DFT-r2SCAN predicts that BaCoAl$_{6}$ (#123) has a Co–Al nearest-neighbor distance of 2.51 Å, a d$_{NN}$(Al–Al) of 2.60 Å and a Ba–Al nearest-neighbor distance of 3.31 Å.

r2SCAN+rVV10 shifted to the HSE06 gap predicts that KSbOSe (#9) has a long-wavelength index of refraction of 2.27, a clamped-ion dielectric permittivity ε(∞) of 5.15, an optical constant n at 589 nm of 2.46, a static electronic birefringence of 0.245, a Δn at 589 nm of 0.344 and an absorption threshold for vertical transitions at α = 1 μm⁻¹ of 2.73 eV.

r2SCAN+rVV10 gives AcPdI (R-3m) a mean atoms-in-molecules (AIM) basin volume for Pd of 25.8 Å³, a mean atoms-in-molecules (AIM) basin volume for Ac of 26.5 Å³ and a mean atoms-in-molecules (AIM) basin volume for I of 51.9 Å³.

DFT-r2SCAN predicts that MnPd$_{4}$Zn (#12) has a formation enthalpy of -0.4 eV/atom.

DFT-r2SCAN predicts that NiRhPt$_{2}$ (#123) has a reflectivity (450 nm) of 73 %, a reflectivity (550 nm) of 74 %, a reflectivity (633 nm) of 77 % and a reflectivity (650 nm) of 77 %.

r2SCAN+rVV10 predicts that Tl2InGaBr4 (P2/m) has an electric field gradient V$_{zz}$ at In of 0.62 ×10²¹ V/m², an asymmetry parameter η of the In EFG tensor of 0.89, an In quadrupolar coupling constant C$_{Q}$ (absolute value) of 11.6 MHz, an In NQR frequency ν$_{NQR}$ (highest line) of 1.80 MHz, an electric field gradient V$_{zz}$ at Ga of 0.22 ×10²¹ V/m² and an asymmetry parameter η of the Ga EFG tensor of 0.21.

DFT-r2SCAN predicts that NbGaAl (Cmcm) has a d$_{NN}$(Al–Al) of 2.69 Å and a Nb–Ga nearest-neighbor distance of 2.69 Å.

DFT-r2SCAN predicts that YbZr$_{4}$S$_{8}$ (#166) has a plasma frequency ω$_{p}$ of 2.95 eV, a root-mean-square Fermi velocity of 4.34 ×10⁵ m/s, a ρ$_{0λ}$ product of 26.1 ×10⁻¹⁶ Ω m², a minimum plasma energy ħω_p of 2.14 eV, a maximum plasma frequency of 3.28 eV and a resistivity–mean free path product along the best axis of 21.6 ×10⁻¹⁶ Ω m².

r2SCAN+U gives NaNiAsO$_{4}$ (#148) an antiferromagnetic ordering temperature of 13 K, a mean-field critical temperature of 28 K, a θ$_{CW}$ of -7.1 K, a magnon bandwidth of 9.1 meV and a maximum magnon velocity of 3.5 km s⁻¹.

DFT-HSE06 gives Eu$_{3}$WO$_{6}$(BO$_{3}$) (#173) a theoretical bandgap of 3.2 eV.

DFT-r2SCAN gives VCr2Mn (Immm) a plasma frequency ω$_{p}$ of 3.02 eV, a root-mean-square Fermi velocity of 5.29 ×10⁵ m/s, a ρ$_{0λ}$ product of 29.4 ×10⁻¹⁶ Ω m², a minimum plasma energy ħω_p of 2.46 eV, a maximum plasma frequency of 3.68 eV and a resistivity–mean free path product along the best axis of 19.3 ×10⁻¹⁶ Ω m².

DFT-r2SCAN gives Ta$_{3}$VCr$_{7}$Al (#156) a Ta 5d electron count per atom (filled states) of 4.0, a band center ε_5d − E$_{F}$ of occupied Ta states of -2.22 eV, a V 3d electron count per atom (filled states) of 3.9, a band center ε_3d − E$_{F}$ of occupied V states of -1.59 eV, a Cr 3d electron count per atom (filled states) of 5.2 and a band center ε_3d − E$_{F}$ of occupied Cr states of -1.91 eV.